Simulation summary

formula & symmetry & system & functional & remark & result \\
\hline
Y$_5$Ge$_3$ & P6$_3$/mcm, No. 193 & r2SCAN-relaxed structure & r²SCAN + Boltzmann transport with a constant mean free path & this method missed its lab check & initial slope dρ_H/dB of the ordinary Hall resistivity for B ∥ a at 295 K (negative if electron-like) -13.8 ×10⁻¹⁰ m³/C; ordinary weak-field Hall coefficient at 295 K with the field along the c axis (negative for electron-like carriers) -22.0 ×10⁻¹⁰ m³/C; orientationally averaged weak-field ordinary Hall coefficient at 295 K -16.5 ×10⁻¹⁰ m³/C \\
H_i defect in amorphous In-Ga oxide, cation ratio In:Ga = 2:1 & - & charge state +1, H forms a hydroxyl on an O with one Ga (1.89 Å) and two In neighbours (2.33, 2.35 Å), nearest other O 1.64 Å from H & r2SCAN & a learned potential made the glass; this method's wavenumbers just missed their lab check & ω(O-H), harmonic stretch 2993 cm⁻¹; length of the O–H bond 1.003 Å; net charge on H by Bader partitioning 0.62 e \\
substitutional Sc on the Al site at the 180° domain wall lying in the (11$\bar{2}$0) plane of wurtzite AlN & - & armchair-oriented inversion boundary, net defect charge 0 e, 107 Å² of interface per defect & r²SCAN+rVV10 & - & shortest bond length of Sc at its most favorable position at the domain wall 2.01 Å; Bader atomic charge of Sc in the minimum-energy configuration at the domain wall 1.88 e; shortest bond distance around Sc in the more stable domain 2.04 Å; Bader charge on Sc in the energetically favoured domain 1.88 e \\
the Σ3 (111)[1-10] symmetric tilt grain boundary in fcc Au & - & - & r2SCAN & not checked against measurements & ideal work of separation 1.76 J m-2 \\
Ti(NH$_3$)Br$_2$* → Ti(NH$_2$)Br$_2$* + H* on N/Ti-terminated TiN(100) & - & - & RPBE//rev-vdW-DF2 & this method puts whole depositions too far uphill & reaction energy with each species adsorbed separately -0.24 eV \\
a free-standing (001) film of 8 cation layers cut from polar orthorhombic (Pca21) ZrO2 & - & polar axis c, bare, faces named by its polarization as cut & LDA on r²SCAN+rVV10 geometries & not checked against measurements; the film left that phase as it relaxed, and what it became depends on the search & surface excess energy per unit area relative to the parent crystal, averaged over both sides 1.843 J m-2; ΔE vs. bulk monoclinic (P21/c) 424.0 meV per cation; ΔE$_{vac}$ (P+ surface minus P− surface) -0.04 eV \\
CH2 adsorbed on bare CoSi2(111), ending in a Si-Co-Si trilayer & - & coverage 0.91 per nm², intact & r²SCAN+rVV10 & not checked against measurements & adsorption energy (negative if bound) -4.35 eV \\
a-HfO$_2$ on a-In$_2$O$_3$ & - & In atom (bonded to 5 O at 2.07 to 2.18 Å; 1.4 Å into the amorphous In2O3 from the interface) in a stack & HSE06 & one small model of the interface & ground-state IAO charge of In 1.25 e \\
CoCl$_2$(s) & R-3m & etch reaction CoCl2(s) + 2 CO(g) → CoCl2(CO)2(g) & r²SCAN+rVV10 & another spin state is close in energy & net reaction energy per atom removed 0.34 eV \\
CHCCHO/Co(0001) adsorption system & - & - & rev-vdW-DF2 & - & nearest surface Co distance from adsorbate C 1.93 Å; nearest surface Co distance from adsorbate O 2.01 Å; intra-adsorbate C–H bond length 1.10 Å; maximum C-C bond length within the adsorbate 1.43 Å; intra-adsorbate C–O bond length 1.36 Å \\
gaseous SnCp2 & - & - & ωB97M-V//PBE0-D3(BJ) & - & ground-state spin multiplicity 1 \\
e + MnH(CO) → CO + MnH+ + 2e (dissociative ionization, gas phase) & - & - & ωB97M-V//ωB97X-D3(BJ) & not checked against measurements & thermochemical threshold at 0 K 7.67 eV \\
the fifth transition state in the aqueous cleavage of the Si-N bond of Si(NH2)2(OH)-NHSiH3 (a cluster model of silicon nitride) by water (helped by H3PO4) & - & 3 further explicit waters, etchant at 1 mol/L, associative path; at this point: Si-O breaks & ωB97M-V/SMD//B3LYP-D4 & - & Wiberg bond order (WBO) of the silicon–nitrogen bond to the leaving group 0.74; IAO charge on the central Si atom 1.79 e; leaving-nitrogen IAO charge -1.20 e \\
La/Ga co-doped CaTiO$_3$ perovskite (2 La replacing Ca and 2 Ga replacing Ti per 8 f.u.) & - & one quasi-random cell, stress-free, space group Pm, pseudocubic axes a ≤ b ≤ c, single domain at 0 K and fixed strain & r²SCAN+rVV10 with PBEsol's Born charges and ε∞ & this method missed its lab check; the perovskite cell's tilts and polarity may come from its cation order; functionals disagree over twofold along one direction; the cell is polar, so this may be a frozen ferroelectric's response; r2SCAN+rVV10 overestimates undoped CaTiO3's permittivity & average static permittivity ⟨ε$_s$⟩ 201; static ε$_r$ (E ∥ a) 254; ε$_b$(0) 268; zero-frequency relative permittivity for E ∥ c 80.6 \\
reaction Mo((CH3)3CN)(NH3)* → Mo((CH3)3CN)* + NH3* on Mo/N-terminated β-Mo2N(001) & - & - & harmonic transition-state theory on optB88-vdW//rev-vdW-DF2 & the same calculation in rev-vdW-DF2 missed its lab check on barriers & log10 k$_f$(200 °C) in s⁻¹ 5.8; log10 k$_f$(300 °C) in s⁻¹ 7.1; log10 k$_f$(400 °C) in s⁻¹ 8.0 \\
the gas-phase dissociative ionization e⁻ + IrBr(CO)2 → Ir(CO)2 + Br⁺ + 2 e⁻ & - & - & ωB97M-V//ωB97X-D3(BJ) & not checked against measurements; includes a large, rough spin-orbit shift & thermochemical threshold at 0 K 14.88 eV \\
amorphous SiO$_2$ surface with an OH density of 4.1 nm⁻² & - & reaction O-[C4H12NSi]* + HfCp(NMe2)3 → O-Hf(C5H5)(NMe2)2* + [C4H12NSi]NMe2 (HfCp(NMe2)3 = (cyclopentadienyl)tris(dimethylamido)hafnium) at a full inhibitor layer of bis(dimethylamino)dimethylsilane (bound by SiMe2(NMe2)2 + H* → SiC4H12N* + C2H7N; 2.1 per nm²), less one molecule per cell,, in-plane cell area 1.45 nm² & optB88-vdW//r²SCAN+rVV10 & not checked against measurements; one patch of a glass that a learned potential made; the reference layer relaxed to a lower form; the slab has a lower form & apparent activation energy relative to the separated reactants 1.00 eV; ΔE‡ (from the adsorbed state) 2.17 eV; reaction energy from the separated reactants to the adsorbed products -0.54 eV; ΔE$_r$ for non-interacting reactants going to non-interacting products -0.52 eV \\
Mo(C$_6$H$_6$)$_2$/SiH$_4$/H$_2$ thermal ALD of Mo$_3$Si (dosed in that order) on Si-terminated Mo$_3$Si(110) & - & doses: 10 Pa for 2 s then 100 Pa for 10 s then 100 Pa for 10 s, with 5 s purges & a mean-field microkinetic model on rev-vdW-DF2 (worse than guessing on published processes) & this model missed its lab check; the model has no sink for the precursor's carbon, so any that stays limits growth; self-limited growth, off the film's composition, with solid SiC favoured & net GPC (Mo, 300 °C) 0.53 atoms/nm²; net GPC (Si, 300 °C) 1.1 atoms/nm²; net GPC (Mo, 400 °C) 1.2 atoms/nm²; net GPC (Si, 400 °C) 2.4 atoms/nm² \\
fluorinated monoclinic ZrO2(-111), with 18.0 F per nm² & - & reaction Zr* + 4 F* + 2 Si(CH3)3(OCH3)(g) → Zr vacancy + ZrF2(OCH3)2(g) + 2 SiF(CH3)3(g) at a top Zr atom (originally bonded to already come out onto the surface, 6.4 Å from its site, and has 6 F), in a rebuilt form of the surface, 1.33 nm² cell & ωB97M-V//r²SCAN+rVV10 & r2SCAN+rVV10 missed its lab check on which materials etch; the surface has many rebuilt forms, and lower ones may exist; the surface is metastable, as it has a lower form & net reaction energy per atom removed 2.29 eV \\
amorphous InGaZnO4 & - & Ga atom (bonded to 4 O; 2.96 Å from the defect) at an O vacancy (charge 0; the missing O was bonded to 1 In, 1 Ga and 1 Zn; nearest metals Zn at 1.6 Å, Ga at 1.9 Å, In at 1.9 Å, Ga at 2.6 Å and Ga at 3.0 Å) & HSE06 on r²SCAN geometries & such values missed their lab check; a learned potential made the glass & C_Q(⁷¹Ga) -11.0 MHz \\
NiAl(110) (bare) versus OH-terminated a-SiO$_2$ at 4.1 per nm² & - & initial uptake of HfCl4 after the inhibitor aniline (100 Pa; a layer with a one-molecule gap in each cell wherever it stays), at 10 Pa precursor & transition-state theory on rev-vdW-DF2//r²SCAN+rVV10 (no better than guessing on published processes) & this method missed its lab check on sticking probabilities; first steps on ideal surfaces, not a film's selectivity; one patch of a glass that a learned potential made; the limits are for a further step that takes 1 s or no time; the slab has a lower form; this approach missed its lab check on selectivity; uptake on NiAl(110) is rough & lower limit of log10(uptake rate on NiAl(110) / uptake rate on SiO$_2$) at 150 °C -12.6; lower limit of log10(uptake rate on NiAl(110) / uptake rate on SiO$_2$) at 250 °C -7.3; lower limit of log10(uptake rate on NiAl(110) / uptake rate on SiO$_2$) at 350 °C -8.1; upper limit of log10 of the uptake rate on NiAl(110) over that on SiO$_2$ at 150 °C -4.1; upper limit of log10 of the uptake rate on NiAl(110) over that on SiO$_2$ at 250 °C 0.4; upper limit of log10 of the uptake rate on NiAl(110) over that on SiO$_2$ at 350 °C 1.0 \\
2×1-reconstructed Si(001), otherwise Br-terminated & - & reaction SiH2Cl2(g) → SiHCl2* + H* (dissociative adsorption) at the two atoms of one dimer (bare Si and bare Si), in-plane supercell area 2.36 nm² & rev-vdW-DF2//r²SCAN+rVV10 & not checked against measurements & adsorption energy before reaction (negative if bound) -0.64 eV; reaction energy ΔE, separated reactants → product -1.99 eV \\
Al–ligand bond cleavage on Al-terminated γ-TiAl(110) (Al(CH$_3$CH(CH$_2$)CH$_3$)2F* → Al(CH$_3$CH(CH$_2$)CH$_3$)F* + CH$_3$CH(CH$_2$)CH$_3$*) & - & - & r²SCAN+rVV10//rev-vdW-DF2 & the same calculation in rev-vdW-DF2 missed its lab check; the slab's lower magnetic state isn't used & energy barrier for the surface reaction from the adsorbed initial state 0.16 eV; transition-state level on the energy profile, with the gas-phase reactant as zero -1.77 eV \\
RuCp2 adsorbed on bare monoclinic HfO2(-111) & - & 0.76 intact molecules per nm² & RPBE-D3//r²SCAN+rVV10 & not checked against measurements & adsorption energy (negative if bound) -0.76 eV \\